Calculated properties

CoY2O4 (space group I4/mmm) (under 4 GPa) was studied in DFT-PBE, where its total magnetic moment per atom equals 0.26 μ_B/atom.
Zr2LaNaO6 (space group Fm-3m) was studied in DFT-PBE, where its relative energy E_rel (reference: Imm2 structure) equals 122.4 meV per atom.
Fe2PdPt (space group C2/m) was studied in EAM (force field), where its mean atomic volume equals 12.9 Å³/atom.
ordered Mg0.5Zn0.5O (space group Pmmn) was studied in DFT-PBE, where its low-frequency dielectric constant equals 17.7.
anatase TiO2 (space group I41/amd) (+2% biaxial strain in the (001) plane, other dimensions held) was studied in PET-OMat-S (machine-learned potential), where its strain energy equals 12.95 meV per atom and its average in-plane stress (tensile positive) equals 8.368 GPa.
Within SevenNet-0 (machine-learned potential), Ag2SiF6 (space group Fm-3m) (remark: without LO-TO splitting) is found to have a highest phonon wavenumber at q = 0 (without LO–TO splitting) of 684 cm⁻¹.
Within WC, TiNbAlC (space group P-3m1) (P-3m1 order with 0% unlike pairs) is found to have a DOS near E_F (about ±0.4 eV) of 0.354 states/eV per atom.
Cd6SSe2Te3 (space group Cm) was studied in revPBE+D3, where its calculated band gap equals 0.40 eV.
ordered Hf0.5Ti0.5O2 (space group P4/mmm) was studied in DFT-PBE, where its mean atomic volume equals 10.2 Å³/atom.
YBaCuRuO5 (space group P4mm) (+1.6% biaxial strain in the (001) plane) was studied in DFT-PBEsol (remark: doubtful), where its max. atomic spin moment m_s equals 0.481 μ_B.
Within WC, Tl2ClBr (space group R-3m) is found to have an E_f of -1.04 eV/atom.
Within DFT (r2SCAN), Nb4AsP3 (space group Pmm2) (+2% biaxial strain in the (001) plane) is found to have a d_max from Nb to its first coordination shell of 2.628 Å and a strain perpendicular to the (001) plane of -1.692 %.
GeSiN2O (space group Cm) ((001) plane strained biaxially by +1.5%) was studied in DFT (LDA), where its lattice parameter a equals 5.683 Å, its cell parameter along the b axis equals 9.176 Å, its c equals 4.938 Å, its crystal density equals 3.733 g cm⁻³, its average distance from each atom to its closest neighbor equals 1.707 Å and its shortest Si nearest-neighbour distance equals 1.637 Å.
Within rVV10, Nb2Si4C5 (space group R-3m) is found to have an E_f of -0.02 eV/atom.
Ir3Ti3GeSi2 (space group P-6) was studied in SevenNet-0 (machine-learned potential), where its bulk modulus B equals 199 GPa.
MoHfS2Te2 (space group P3m1) ((0001) plane strained biaxially by -0.8%) was studied in rev-vdW-DF2, where its lattice parameter a equals 3.464 Å, its c equals 13.31 Å, its crystal density equals 7.125 g cm⁻³, its average distance from each atom to its closest neighbor equals 2.592 Å, its shortest Hf nearest-neighbour distance equals 2.490 Å and its d_max from Hf to its first coordination shell equals 2.490 Å.
Within WC, InBP2 (space group P-4m2) (+4.5% biaxial strain in the (001) plane, other dimensions held) is found to have a DOS near E_F (about ±0.2 eV) of 0.051 states/eV per atom.
Within SevenNet-l3i5 (machine-learned potential), SnSc2BaO6 (space group R32) is found to have a mean atomic volume of 14.0 Å³/atom.
Within GW (G0W0 from PBE), cubic SrZrO3 (space group Pm-3m) is found to have a calculated band gap of 5.00 eV.
Within DFT-PBE, ordered Zr0.5Ti0.5Si (space group Pmc21) (+0.5% [001] uniaxial strain) is found to have a DOS near E_F (about ±0.2 eV) of 0.294 states/eV per atom.
Within DFT-PBE, PbCs2GeI6 (space group P4/mmm) (under 1.5 GPa) is found to have a hole effective mass m_h* harmonically averaged over directions of 0.080 m₀.
PdCoFe (space group P3m1) (+2% [0001] uniaxial strain) was studied in DFT-PBEsol, where its mean atomic volume equals 12.4 Å³/atom.
Within DFT-PBE, GaPSe4 (space group I-4) (-3.6% biaxial strain parallel to (001), zero out-of-plane strain) is found to have a hole effective mass m_h* harmonically averaged over directions of 0.606 m₀, a strain energy of 8.417 meV per atom and an average in-plane stress (tensile positive) of -1.406 GPa.
CaMn2O4 (space group C2/c) was studied in DFT-PBE, where its E_f equals -2.04 eV/atom.